First-principles data

Q: What does HSE06 on r2SCAN geometries give for an O atom (neighbours Ga at 1.96 Å (which has 3 O), In at 2.15 Å (4 O), In at 2.23 Å (5 O), In at 2.35 Å (6 O); 2.56 Å from the defect) at an O vacancy holding one H (charge 0; as H on metal; the missing O was bonded to 3 In and 1 Ga; nearest metals Ga at 1.6 Å, In at 2.3 Å, In at 2.5 Å, In at 3.6 Å and Ga at 3.8 Å) in amorphous In-Ga-Zn oxide (In:Ga:Zn = 3:1:1) (remark: not checked against measurements; a learned potential made the glass; it may ionize in a larger cell; this form is never the stable one in HSE06)?
A: The isotropic ¹⁷O hyperfine constant a_iso is -131 MHz, the principal ¹⁷O HFCC (smallest in magnitude) is -119 MHz, the intermediate-magnitude principal component of the oxygen-17 hyperfine interaction is -119 MHz and the principal ¹⁷O HFCC (largest in magnitude) is -155 MHz.

Task: estimate the LAK on r2SCAN geometries result for an O atom (neighbours Ga at 1.86 Å (which has 4 O), Zn at 1.91 Å (4 O), Zn at 1.97 Å (4 O); 2.43 Å from the defect) at interstitial H (charge 0; as H on metal; nearest metals Zn at 1.8 Å, Zn at 2.7 Å, Ga at 3.0 Å, Ga at 3.3 Å and Ga at 3.3 Å) in amorphous InGaZnO₄ (a-InGaZnO₄) (remark: a learned potential made the glass; this form is never the stable one in HSE06).
Answer: isotropic ¹⁷O hyperfine constant a_iso -57.9 MHz, principal ¹⁷O HFCC (smallest in magnitude) -39.1 MHz, intermediate-magnitude principal component of the oxygen-17 hyperfine interaction -39.7 MHz and principal ¹⁷O HFCC (largest in magnitude) -95.0 MHz

Q: What does HSE06 on r2SCAN geometries give for an O atom (neighbours Ga at 1.84 Å (which has 4 O), Ga at 1.88 Å (3 O), Ga at 1.93 Å (5 O); 2.98 Å from the defect) at an O vacancy (charge +1; the missing O was bonded to 3 Ga; nearest metals Ga at 1.7 Å, Ga at 1.8 Å, Ga at 2.3 Å, Ga at 3.4 Å and Ga at 3.4 Å) in non-crystalline Ga-Zn oxide of metal composition Ga:Zn = 5:1 (remark: not checked against measurements; a learned potential made the glass; this form is never the stable one in HSE06)?
A: The isotropic ¹⁷O hyperfine constant a_iso is -64.6 MHz, the principal ¹⁷O HFCC (smallest in magnitude) is -53.8 MHz, the intermediate-magnitude principal component of the oxygen-17 hyperfine interaction is -54.3 MHz and the principal ¹⁷O HFCC (largest in magnitude) is -85.7 MHz.

Task: estimate the HSE06 on r2SCAN geometries result for an O atom (neighbours Ga at 1.86 Å (which has 3 O), Zn at 1.89 Å (4 O), In at 2.11 Å (5 O); 2.93 Å from the defect) at an O vacancy (charge +1; the missing O was bonded to 1 Ga and 3 Zn; nearest metals Ga at 1.7 Å, Zn at 2.1 Å, Zn at 2.4 Å, Zn at 2.7 Å and Zn at 3.3 Å) in amorphous In-Ga-Zn-O (In:Ga:Zn = 1:3:6) (remark: not checked against measurements; a learned potential made the glass; this form is never the stable one in HSE06).
Answer: isotropic ¹⁷O hyperfine constant a_iso -70.7 MHz, principal ¹⁷O HFCC (smallest in magnitude) -62.8 MHz, intermediate-magnitude principal component of the oxygen-17 hyperfine interaction -63.4 MHz and principal ¹⁷O HFCC (largest in magnitude) -85.8 MHz

Q: What does r²SCAN give for an O atom (neighbours Ga at 1.89 Å (which has 4 O), Ga at 1.93 Å (4 O), Ga at 2.00 Å (5 O); 2.53 Å from the defect) at an O vacancy (charge +1; the missing O was bonded to 3 Ga; nearest metals Ga at 1.8 Å, Ga at 1.8 Å, Ga at 2.8 Å, Ga at 3.1 Å and Ga at 3.6 Å) in amorphous Ga₂O₃ (a-Ga₂O₃) (remark: not checked against measurements; a learned potential made the glass; this form is never the stable one in HSE06)?
A: The isotropic ¹⁷O hyperfine constant a_iso is -104 MHz, the principal ¹⁷O HFCC (smallest in magnitude) is -87.0 MHz, the intermediate-magnitude principal component of the oxygen-17 hyperfine interaction is -88.0 MHz and the principal ¹⁷O HFCC (largest in magnitude) is -138 MHz.

Q: What does r²SCAN give for an O atom (neighbours Ga at 1.87 Å (which has 3 O), Ga at 1.95 Å (5 O), Zn at 2.10 Å (4 O), Ga at 2.20 Å (5 O); 2.94 Å from the defect) at an O vacancy (charge +1; the missing O was bonded to 2 Ga and 2 Zn; nearest metals Ga at 1.8 Å, Ga at 2.0 Å, Zn at 2.5 Å, Zn at 2.5 Å and Zn at 2.8 Å) in amorphous Ga-Zn oxide (Ga:Zn = 2:1) (remark: not checked against measurements; a learned potential made the glass; this form is never the stable one in HSE06)?
A: The isotropic ¹⁷O hyperfine constant a_iso is -55.4 MHz, the principal ¹⁷O HFCC (smallest in magnitude) is -45.2 MHz, the intermediate-magnitude principal component of the oxygen-17 hyperfine interaction is -45.4 MHz and the principal ¹⁷O HFCC (largest in magnitude) is -75.7 MHz.

Task: estimate the LAK on r2SCAN geometries result for an O atom (neighbours Ga at 1.85 Å (which has 4 O), Zn at 2.05 Å (5 O), In at 2.24 Å (6 O); 3.04 Å from the defect) at an O vacancy (charge +1; the missing O was bonded to 1 In and 2 Ga; nearest metals Ga at 1.7 Å, In at 2.1 Å, Ga at 2.3 Å, Ga at 3.2 Å and Ga at 3.7 Å) in amorphous In-Ga-Zn oxide (In:Ga:Zn = 2:3:1) (remark: not checked against measurements; a learned potential made the glass; this form is never the stable one in HSE06).
Answer: isotropic ¹⁷O hyperfine constant a_iso -56.5 MHz, principal ¹⁷O HFCC (smallest in magnitude) -47.2 MHz, intermediate-magnitude principal component of the oxygen-17 hyperfine interaction -47.7 MHz and principal ¹⁷O HFCC (largest in magnitude) -74.7 MHz

Task: estimate the HSE06 on r2SCAN geometries result for an O atom (neighbours Ga at 1.87 Å (which has 4 O), Zn at 2.01 Å (4 O), Ga at 2.26 Å (5 O), In at 2.36 Å (5 O); H at 2.28 Å; 2.28 Å from the defect) at interstitial H (charge 0; as H on metal; nearest metals Zn at 1.7 Å, Zn at 1.8 Å, Ga at 2.9 Å, Ga at 3.0 Å and In at 3.1 Å) in amorphous In-Ga-Zn-O (In:Ga:Zn = 1:4:1) (remark: a learned potential made the glass; the structure isn't a minimum in HSE06; this form is never the stable one in HSE06).
Answer: isotropic ¹⁷O hyperfine constant a_iso -46.0 MHz, principal ¹⁷O HFCC (smallest in magnitude) -19.0 MHz, intermediate-magnitude principal component of the oxygen-17 hyperfine interaction -19.0 MHz and principal ¹⁷O HFCC (largest in magnitude) -100 MHz

Task: estimate the HSE06 on r2SCAN geometries result for an O atom (neighbours Ga at 1.82 Å (which has 4 O), Ga at 1.90 Å (5 O), In at 2.40 Å (6 O), In at 2.45 Å (4 O); 2.19 Å from the defect) at an O vacancy (charge +1; the missing O was bonded to 2 In, 1 Ga and 1 Zn; nearest metals In at 1.7 Å, In at 1.9 Å, Ga at 2.2 Å, Zn at 3.0 Å and Ga at 3.4 Å) in amorphous In-Ga-Zn-O (In:Ga:Zn = 3:1:2) (remark: not checked against measurements; a learned potential made the glass; it may ionize in a larger cell; this form is never the stable one in HSE06).
Answer: isotropic ¹⁷O hyperfine constant a_iso -79.0 MHz, principal ¹⁷O HFCC (smallest in magnitude) -64.0 MHz, intermediate-magnitude principal component of the oxygen-17 hyperfine interaction -65.0 MHz and principal ¹⁷O HFCC (largest in magnitude) -109 MHz

Task: estimate the HSE06 on r2SCAN geometries result for an O atom (neighbours In at 2.10 Å (which has 5 O), In at 2.25 Å (4 O), In at 2.41 Å (6 O), In at 2.42 Å (6 O); 2.83 Å from the defect) at an O vacancy (charge +1; the missing O was bonded to 3 In; nearest metals In at 2.1 Å, In at 2.5 Å, In at 2.6 Å, In at 3.1 Å and In at 3.3 Å) in non-crystalline In-Zn oxide of metal composition In:Zn = 5:1 (remark: not checked against measurements; a learned potential made the glass; it may ionize in a larger cell; this form is never the stable one in HSE06).
Answer: isotropic ¹⁷O hyperfine constant a_iso -84.0 MHz, principal ¹⁷O HFCC (smallest in magnitude) -68.0 MHz, intermediate-magnitude principal component of the oxygen-17 hyperfine interaction -69.0 MHz and principal ¹⁷O HFCC (largest in magnitude) -116 MHz

Q: What does HSE06 on r2SCAN geometries give for an O atom (neighbours Ga at 1.79 Å (which has 3 O), Zn at 1.94 Å (4 O), Zn at 1.96 Å (4 O); 3.23 Å from the defect) at an O vacancy (charge +1; the missing O was bonded to 1 Ga and 2 Zn; nearest metals Zn at 1.7 Å, Ga at 1.9 Å, Zn at 2.5 Å, Zn at 3.4 Å and Zn at 3.4 Å) in non-crystalline Ga-Zn oxide of metal composition Ga:Zn = 1:2 (remark: not checked against measurements; a learned potential made the glass; this form is never the stable one in HSE06)?
A: The isotropic ¹⁷O hyperfine constant a_iso is -20.3 MHz, the principal ¹⁷O HFCC (smallest in magnitude) is -9.1 MHz, the intermediate-magnitude principal component of the oxygen-17 hyperfine interaction is -9.4 MHz and the principal ¹⁷O HFCC (largest in magnitude) is -42.5 MHz.

Task: estimate the LAK on r2SCAN geometries result for an O atom (neighbours Ga at 1.88 Å (which has 4 O), Ga at 1.88 Å (3 O), In at 2.13 Å (6 O); 2.85 Å from the defect) at an O vacancy (charge +1; the missing O was bonded to 2 In and 1 Ga; nearest metals Ga at 1.8 Å, In at 2.1 Å, In at 2.7 Å, In at 2.9 Å and In at 3.7 Å) in non-crystalline In-Ga oxide of metal composition In:Ga = 3:1 (remark: not checked against measurements; a learned potential made the glass; this form is never the stable one in HSE06).
Answer: isotropic ¹⁷O hyperfine constant a_iso -66.7 MHz, principal ¹⁷O HFCC (smallest in magnitude) -54.3 MHz, intermediate-magnitude principal component of the oxygen-17 hyperfine interaction -54.5 MHz and principal ¹⁷O HFCC (largest in magnitude) -91.2 MHz

Task: estimate the HSE06 on r2SCAN geometries result for an O atom (neighbours Ga at 1.89 Å (which has 4 O), Ga at 1.89 Å (4 O), Ga at 1.94 Å (3 O); 3.2 Å from the defect) at an O vacancy holding one H (charge 0; as H on metal; the missing O was bonded to 1 In and 2 Ga; nearest metals Ga at 1.8 Å, Ga at 2.0 Å, In at 2.1 Å, Ga at 3.6 Å and Ga at 3.6 Å) in non-crystalline In-Ga oxide of metal composition In:Ga = 1:5 (remark: not checked against measurements; a learned potential made the glass; it may ionize in a larger cell; this form is never the stable one in HSE06).
Answer: isotropic ¹⁷O hyperfine constant a_iso -98.0 MHz, principal ¹⁷O HFCC (smallest in magnitude) -90.0 MHz, intermediate-magnitude principal component of the oxygen-17 hyperfine interaction -91.0 MHz and principal ¹⁷O HFCC (largest in magnitude) -114 MHz

Task: estimate the r²SCAN result for an O atom (neighbours Ga at 1.85 Å (which has 4 O), Zn at 1.93 Å (4 O), Zn at 1.98 Å (5 O); 2.59 Å from the defect) at interstitial H (charge 0; as H on metal; nearest metals Zn at 1.7 Å, Ga at 2.3 Å, Ga at 2.6 Å, Ga at 2.9 Å and Ga at 3.0 Å) in amorphous In-Ga-Zn-O (In:Ga:Zn = 1:2:1) (remark: a learned potential made the glass; this form is never the stable one in HSE06).
Answer: isotropic ¹⁷O hyperfine constant a_iso -17.5 MHz, principal ¹⁷O HFCC (smallest in magnitude) -2.2 MHz, intermediate-magnitude principal component of the oxygen-17 hyperfine interaction -2.5 MHz and principal ¹⁷O HFCC (largest in magnitude) -47.7 MHz

Q: What does r²SCAN give for an O atom (neighbours Ga at 1.82 Å (which has 3 O), In at 2.12 Å (5 O), In at 2.24 Å (6 O); 2.9 Å from the defect) at an O vacancy (charge +1; the missing O was bonded to 1 In and 2 Ga; nearest metals Ga at 1.8 Å, Ga at 2.1 Å, In at 2.6 Å, Ga at 3.3 Å and Zn at 3.6 Å) in amorphous In-Ga-Zn-O (In:Ga:Zn = 3:2:1) (remark: not checked against measurements; a learned potential made the glass; it may ionize in a larger cell; this form is never the stable one in HSE06)?
A: The isotropic ¹⁷O hyperfine constant a_iso is -56.1 MHz, the principal ¹⁷O HFCC (smallest in magnitude) is -44.3 MHz, the intermediate-magnitude principal component of the oxygen-17 hyperfine interaction is -45.2 MHz and the principal ¹⁷O HFCC (largest in magnitude) is -79.0 MHz.

Task: estimate the LAK on r2SCAN geometries result for an O atom (neighbours Ga at 1.93 Å (which has 3 O), Zn at 2.03 Å (4 O), In at 2.19 Å (5 O), In at 2.33 Å (7 O); 2.81 Å from the defect) at an O vacancy (charge +1; the missing O was bonded to 1 In, 1 Ga and 1 Zn; nearest metals Ga at 1.6 Å, In at 2.0 Å, Zn at 2.4 Å, Zn at 3.2 Å and Zn at 3.3 Å) in amorphous In-Ga-Zn-O (In:Ga:Zn = 1:1:2) (remark: not checked against measurements; a learned potential made the glass; this form is never the stable one in HSE06).
Answer: isotropic ¹⁷O hyperfine constant a_iso -49.9 MHz, principal ¹⁷O HFCC (smallest in magnitude) -39.7 MHz, intermediate-magnitude principal component of the oxygen-17 hyperfine interaction -40.0 MHz and principal ¹⁷O HFCC (largest in magnitude) -70.0 MHz

Task: estimate the r²SCAN result for an O atom (neighbours Ga at 1.86 Å (which has 3 O), Zn at 1.98 Å (4 O), Zn at 2.19 Å (4 O), In at 2.19 Å (5 O); 2.81 Å from the defect) at an O vacancy (charge +1; the missing O was bonded to 1 In, 1 Ga and 2 Zn; nearest metals Ga at 1.7 Å, Zn at 1.8 Å, Zn at 2.0 Å, In at 2.6 Å and Zn at 3.3 Å) in amorphous In-Ga-Zn oxide (In:Ga:Zn = 5:1:6) (remark: not checked against measurements; a learned potential made the glass; this form is never the stable one in HSE06).
Answer: isotropic ¹⁷O hyperfine constant a_iso -24.9 MHz, principal ¹⁷O HFCC (smallest in magnitude) -15.7 MHz, intermediate-magnitude principal component of the oxygen-17 hyperfine interaction -15.8 MHz and principal ¹⁷O HFCC (largest in magnitude) -43.3 MHz

Q: What does LAK on r2SCAN geometries give for an O atom (neighbours Zn at 1.88 Å (which has 4 O), Zn at 1.88 Å (3 O), Zn at 1.88 Å (4 O); 3.33 Å from the defect) at an O vacancy (charge +1; the missing O was bonded to 1 Ga and 3 Zn; nearest metals Zn at 1.6 Å, Zn at 1.7 Å, Zn at 2.4 Å, Ga at 3.1 Å and Ga at 3.3 Å) in non-crystalline Ga-Zn oxide of metal composition Ga:Zn = 1:1 (remark: not checked against measurements; a learned potential made the glass; this form is never the stable one in HSE06)?
A: The isotropic ¹⁷O hyperfine constant a_iso is -45.3 MHz, the principal ¹⁷O HFCC (smallest in magnitude) is -36.2 MHz, the intermediate-magnitude principal component of the oxygen-17 hyperfine interaction is -36.3 MHz and the principal ¹⁷O HFCC (largest in magnitude) is -63.4 MHz.

Task: estimate the HSE06 on r2SCAN geometries result for an O atom (neighbours Zn at 1.93 Å (which has 4 O), In at 2.13 Å (5 O), In at 2.22 Å (6 O), In at 2.61 Å (5 O); 2.62 Å from the defect) at an O vacancy (charge +1; the missing O was bonded to 2 In and 2 Zn; nearest metals Zn at 1.8 Å, Zn at 1.9 Å, In at 2.0 Å, In at 2.4 Å and Ga at 3.7 Å) in amorphous In-Ga-Zn oxide (In:Ga:Zn = 2:1:1) (remark: not checked against measurements; a learned potential made the glass; it may ionize in a larger cell; this form is never the stable one in HSE06).
Answer: isotropic ¹⁷O hyperfine constant a_iso -100 MHz, principal ¹⁷O HFCC (smallest in magnitude) -87.0 MHz, intermediate-magnitude principal component of the oxygen-17 hyperfine interaction -88.0 MHz and principal ¹⁷O HFCC (largest in magnitude) -125 MHz

Q: What does r²SCAN give for an O atom (neighbours Ga at 1.98 Å (which has 5 O), In at 2.19 Å (5 O), Ga at 2.20 Å (6 O), In at 2.32 Å (4 O); 2.22 Å from the defect) at an O vacancy (charge +1; the missing O was bonded to 2 In and 1 Ga; nearest metals Ga at 1.9 Å, In at 2.1 Å, In at 2.4 Å, Ga at 3.0 Å and Ga at 3.4 Å) in non-crystalline In-Ga oxide of metal composition In:Ga = 1:2 (remark: not checked against measurements; a learned potential made the glass; this form is never the stable one in HSE06)?
A: The isotropic ¹⁷O hyperfine constant a_iso is -48.1 MHz, the principal ¹⁷O HFCC (smallest in magnitude) is -37.0 MHz, the intermediate-magnitude principal component of the oxygen-17 hyperfine interaction is -37.1 MHz and the principal ¹⁷O HFCC (largest in magnitude) is -70.2 MHz.

Task: estimate the r²SCAN result for an O atom (neighbours In at 2.11 Å (which has 4 O), Zn at 2.12 Å (5 O), In at 2.16 Å (6 O), Zn at 2.19 Å (4 O); 2.54 Å from the defect) at an O vacancy (charge +1; the missing O was bonded to 3 In; nearest metals In at 1.9 Å, In at 2.2 Å, In at 2.9 Å, Zn at 3.1 Å and Zn at 3.2 Å) in amorphous In-Zn oxide (In:Zn = 1:5) (remark: not checked against measurements; a learned potential made the glass; it may ionize in a larger cell; this form is never the stable one in HSE06).
Answer: isotropic ¹⁷O hyperfine constant a_iso -52.0 MHz, principal ¹⁷O HFCC (smallest in magnitude) -40.7 MHz, intermediate-magnitude principal component of the oxygen-17 hyperfine interaction -41.2 MHz and principal ¹⁷O HFCC (largest in magnitude) -74.0 MHz

Q: What does HSE06 on r2SCAN geometries give for an O atom (neighbours Zn at 1.91 Å (which has 4 O), Zn at 1.92 Å (5 O), Zn at 1.96 Å (4 O), Zn at 2.22 Å (5 O); 2.51 Å from the defect) at interstitial H (charge 0; as H on metal; nearest metals Zn at 1.8 Å, Zn at 1.8 Å, Zn at 2.7 Å, Zn at 2.9 Å and Zn at 2.9 Å) in non-crystalline Ga-Zn oxide of metal composition Ga:Zn = 1:5 (remark: a learned potential made the glass; this form is never the stable one in HSE06)?
A: The isotropic ¹⁷O hyperfine constant a_iso is -14.7 MHz, the principal ¹⁷O HFCC (smallest in magnitude) is 1.5 MHz, the intermediate-magnitude principal component of the oxygen-17 hyperfine interaction is 1.7 MHz and the principal ¹⁷O HFCC (largest in magnitude) is -47.3 MHz.

Q: What does r²SCAN give for an O atom (neighbours Ga at 1.84 Å (which has 4 O), In at 2.05 Å (3 O), In at 2.19 Å (5 O); 1.9 Å from the defect) at an O vacancy holding one H (charge 0; as H on metal; the missing O was bonded to 3 In and 1 Ga; nearest metals In at 1.6 Å, Ga at 2.2 Å, In at 2.3 Å, In at 3.3 Å and Ga at 3.6 Å) in amorphous In-Ga oxide (In:Ga = 1:1) (remark: not checked against measurements; a learned potential made the glass; this form is never the stable one in HSE06)?
A: The isotropic ¹⁷O hyperfine constant a_iso is -36.5 MHz, the principal ¹⁷O HFCC (smallest in magnitude) is -22.0 MHz, the intermediate-magnitude principal component of the oxygen-17 hyperfine interaction is -22.2 MHz and the principal ¹⁷O HFCC (largest in magnitude) is -65.3 MHz.